{"formula": "Zr-alloyed SrTiO3 perovskite with 5 Zr on the Ti sublattice per 8 formula units", "case": "one quasi-random cell, stress-free, space group P1", "xc": "DD-PBE0 on r2SCAN+rVV10 geometries", "remark": "not checked against measurements", "computed band-gap energy [eV]": 4.5}
{"formula": "In-Ga-Zn oxide (amorphous, 3:1:2 metal atomic ratio)", "case": "O atom (bonded to 1 In, 1 Ga and 1 Zn; 2.73 Å from the defect) at interstitial H (charge -1; as H on metal; nearest metals Zn at 1.6 Å, In at 2.1 Å, Zn at 2.6 Å, Zn at 2.7 Å and Zn at 3.1 Å)", "xc": "HSE06 on r2SCAN geometries", "remark": "such values missed their lab check; a learned potential made the glass; usually not the lowest form at this charge", "nuclear quadrupole coupling constant C_Q of ¹⁷O [MHz]": 4.41}
{"formula": "ZnInGaO4", "sg": "R3m", "case": "La on Ga's site", "xc": "HSE06", "q_max (stable charge states) [e]": 1, "minimum stable charge state [e]": 0.00}
{"formula": "ferroelectric LiNbO3", "sg": "R3c, rhombohedral", "case": "Si(O) defect", "xc": "r2SCAN with HSE06 band edges", "remark": "the host's gap is unsure", "(2+/4+) charge transition level above the VBM [eV]": 4.12, "(2+/4+) charge transition level below the CBM [eV]": 0.91}
{"formula": "beta-Si3N4", "case": "nearest-neighbor Mg(Si)–Si(N) pair, charge +3, C1 but nearly Cs symmetry, local vibrational mode: the highest of 2, mainly a stretch of N-Si", "xc": "RPBE at r2SCAN's lattice", "remark": "may depend on the cell's size and k-points; may lie within the host's longitudinal optical band", "harm. freq. [1/cm]": 1130}
{"formula": "oxygen interstitial near the heterointerface of an amorphous Al2O3 film on amorphous InGaZnO4", "case": "3.9 Å into the amorphous InGaZnO4 from interface 1, bonded to 1 Ga + 2 O at charge +2, bonded to 1 Ga + 2 In at charge -2", "xc": "TASK", "remark": "one site in one model; shallow levels aren't counted; its depth differs with its charge", "thermodynamically stable charge state with E_F at the valence band maximum of amorphous InGaZnO4 [e]": 1, "equilibrium charge state at E_F = E_C in a-InGaZnO4 [e]": -2}
{"formula": "surface dissociation step CH2OH* + * → CHOH* + H* on Ni/Si-terminated NiSi(111)", "xc": "r2SCAN+rVV10//rev-vdW-DF2", "remark": "the same calculation in rev-vdW-DF2 missed its lab check; the barrier may be too low, as DFT didn't follow the whole path", "activation energy (E_a) relative to the adsorbed reactant state [eV]": 1.24}
{"formula": "4H-SiC:As (P63mc, [As] = 1.0×10²¹ cm⁻³, 2.08% of Si sites)", "case": "periodic array of neutral dopants, site beside 4 C (quasi-cubic), at the undoped r2SCAN lattice, site symmetry 3m, no spin-orbit coupling", "xc": "HSE06 on r2SCAN geometries", "remark": "not checked against measurements; another form is close in energy, and other methods may prefer it", "Fermi level relative to the conduction band minimum [eV]": 0.316}
{"formula": "TiN", "sg": "Fm-3m, cubic", "case": "close-packed A-type ledge, whose riser is a square microfacet, on the (111) face (nitrogen termination), unreconstructed, one layer high, from the vicinal (335) surface with terraces 9.5 Å wide, second lowest-energy edge termination in PBEsol at midway chemical potentials, whose least coordinated atom is Ti with 3 neighbours, with 1.3 fewer N atoms per period than the crystal and its terraces would have", "xc": "RPBE on rescaled PBEsol geometries", "remark": "the same calculation in r2SCAN+rVV10 missed its lab check; a single point with large forces left, so relaxing it would change the energy; the unreconstructed terrace may be unstable against steps", "step-edge formation energy per repeat (Δμ at the centre of the window between the elemental limits) [meV]": -642, "step energy per unit length at chemical potentials midway between the pure-element limits [meV/Å]": -212.1, "formation energy per step period at the chemical potential of elemental titanium [meV]": -2688, "formation energy per step period at the chemical potential of elemental nitrogen [meV]": 1404}
{"formula": "adsorbate-free Ru (0001) facet", "case": "O atom (in C6H5CoO; bonded to C, and to Ru of the surface) of reacted CoCp(CO)2 (split into C6H5CoO (on Ru) and CO (on Ru)), coverage 0.99 per nm²", "xc": "r2SCAN ΔSCF on r2SCAN+rVV10 geometries", "remark": "not checked against measurements; other products may be lower", "core-level O 1s binding-energy shift (relative to O bonded to C in gaseous CoCp(CO)2, after adding the adsorbate-free surface's work function) [eV]": -3.11, "initial-state part of the O 1s shift (relative to O bonded to C in gaseous CoCp(CO)2, after adding the adsorbate-free surface's work function) [eV]": 0.09, "final-state (screening) part of the O 1s shift (relative to O bonded to C in gaseous CoCp(CO)2, after adding the adsorbate-free surface's work function) [eV]": -3.20}
{"formula": "wurtzite AlN with Y on 4.17% of the cation sites", "case": "stress-free, one quasi-random Al46Y2N48 cell", "xc": "PBEsol", "ε_⊥^S (static, E ⊥ c)": 8.63, "static dielectric constant parallel to c at constant strain, ε_∥^S": 10.31}
{"formula": "4H-SiC", "sg": "P6_3mc, hexagonal", "case": "Fe(Si) defect, 4H polytype, charge -2, spin 2, on the hexagonal site of Si, about Cs symmetry, nucleus: C with 3 Si at 1.81 to 1.82 Å and 1 Fe at 2.05 Å, 2.05 Å from the atom with the most spin", "xc": "HSE06", "remark": "sensitive to the k-mesh", "isotropic HFCC for ¹³C [MHz]": -2.37, "b(¹³C) (where A∥ = a + 2b) [MHz]": 1.30, "Voronoi spin population of the atom [electrons]": 0.034, "local s-channel spin population (PAW-sphere projection) [electrons]": -0.002}
{"formula": "CHCHCHCHCHC on Co(0001)", "xc": "optB88-vdW//rev-vdW-DF2", "remark": "the same calculation in rev-vdW-DF2 missed its lab check", "formation energy (reference species: CH4(g), H2(g)) [eV]": 5.97}
{"formula": "the transition state of the gas-phase ligand exchange NbI5 + AlH(CH3)2 → NbHI4 + Al(CH3)2I", "case": "singlet path, step 2 of 2", "xc": "ωB97X-D3(BJ)", "r(Al–I) for the bond made in the reaction [angstrom]": 2.57, "aluminum-iodine bond order from Mayer analysis for the bond that the reaction forms": 0.70}
{"formula": "hydroxylated monoclinic HfO2(-111), with 2.3 terminal OH and 2.3 bridging OH per nm²", "case": "B atom (bonded to 3 F, and to O of the surface) of intact adsorbed BF3, coverage 0.76 per nm²", "xc": "PBEsol ΔSCF on r2SCAN+rVV10 geometries", "remark": "its lab check passed, but had no case like this", "binding energy E_b of the boron 1s level with respect to the vacuum level of the surface without adsorbates (calibrated to one measured line) [eV]": 199.40}
{"formula": "Ir/1T-TiS2 monolayer with one upper-face S monovacancy (one Ir atom, no substrate)", "case": "where it lands from above, in a periodic sheet of 47 atoms", "xc": "r2SCAN+rVV10", "work function on the adatom side of the sheet [eV]": 5.58}
{"formula": "reactant complex of the gas-phase protolysis Cu(iPr-amd) + N2H4 → Cu(NH2NH) + HiPr-amd", "case": "singlet; HiPr-amd: N,N'-diisopropylacetamidine, iPr-amd: N,N'-diisopropylacetamidinate", "xc": "PW6B95-D3(BJ)//ωB97X-D3(BJ)", "remark": "not checked against measurements", "H − H(separated reactants) at 298 K [kJ mol⁻¹]": -122.5}
{"formula": "the sublimation Cu2(C10H17N2)2(s) → Cu2(C10H17N2)2(g) (C10H17N2 has SMILES CC1(C)CC2CC(C)(C)[N-]C2=N1)", "case": "molecular crystal, space group Pbca, 4 formula units per primitive cell", "xc": "rev-vdW-DF2", "remark": "this method missed its lab check on differences between like compounds; this functional's sublimation energies depend on the pseudopotentials", "static-lattice sublimation energy [kJ mol⁻¹]": 151.6, "subl. enthalpy (298 K) [kJ mol⁻¹]": 149.0, "E(unrelaxed isolated molecule) − E(crystal per molecule) [kJ mol⁻¹]": 152.5, "energy change on relaxing an isolated molecule from its crystal geometry [kJ mol⁻¹]": -0.9}
{"formula": "wurtzite-type AlN with boron substituted on 8.33% and lutetium on 8.33% of the cation sites", "case": "stress-free, one quasi-random Al40B4Lu4N48 cell, single domain", "xc": "PBEsol", "remark": "not checked against measurements", "e33 piezoelectric coefficient [C m⁻²]": 1.67, "e31 piezoelectric coefficient [C m⁻²]": -0.57, "e15 piezoelectric coefficient [C m⁻²]": -0.33, "effective piezoelectric stress coefficient e31,f of a clamped film [C m⁻²]": -1.21}
{"formula": "GeS2 (amorphous)", "case": "reaction S-S + HF → S-F + H-S of one molecule with one S-S bond, at one 2.05 Å bond picked for a low transition state and as typical, with the attacked S bonded to 1 S and 1 Ge, and the leaving S to 1 S and 1 Ge at an angle of 100° to the bond", "xc": "transition-state theory on r2SCAN+rVV10", "remark": "not checked against measurements; a learned potential made the glass; other bonds change too; may be several orders of magnitude too high; the highest of 2 saddles; a higher saddle may lie on the way; no tunnelling or back reaction", "log10(k/s⁻¹) at 25 °C, with the molecule already next to the bond": -27.7, "log₁₀ k_eff (effective rate per bond in s⁻¹, equilibrium with 1 bar gas, 25 °C)": -28.2}
{"formula": "NbCl5 adsorbed on hydroxylated α-Al2O3(0001), with 15.3 bridging OH per nm²", "case": "coverage 0.73 per nm², intact", "xc": "r2SCAN+rVV10", "remark": "a bond of the surface opens", "surface deformation energy [eV]": 1.99, "E_def(adsorbate) [eV]": 1.21, "interaction energy of the deformed adsorbate and surface [eV]": -4.46, "non-local dispersion part of the adsorption energy [eV]": -0.50, "change in zero-point energy upon adsorption [eV]": 0.02, "maximum harmonic frequency of the adsorbate [1/cm]": 452}
{"formula": "F interstitial in amorphous In-Ga-Zn-O (In:Ga:Zn = 2:1:1)", "case": "at a site where it rests at charge -1 as a fluoride ion, with F bonded to In at 2.17 Å, Zn at 2.46 Å, In at 2.48 Å, In at 2.56 Å, Fermi level at the conduction band minimum, against ½F2", "xc": "r²SCAN", "remark": "a learned potential made the glass; not checked against measurements; one site in one model", "energy required to form the defect in charge state -1 [eV]": -3.12}
{"formula": "gaseous CaBr⁻", "case": "singlet, anion of: calcium monobromide", "xc": "ωB97X-D3(BJ)", "ZPE correction [eV]": 0.016, "harmonic wave number ν̃_harm [1/cm]": 250}
{"formula": "the aqueous reaction CH3C(O)OOH + SiH(OH)(AsH2)(SiH3) → CH3COOH + Si(OH)2(AsH2)(SiH3)", "case": "undissociated molecules at 1 mol/L in pure water, no explicit solvent", "xc": "ωB97M-V/C-PCM//B3LYP-D4", "remark": "checked against only a few measurements", "Gibbs free energy of reaction at 25 °C [kJ mol⁻¹]": -435.3}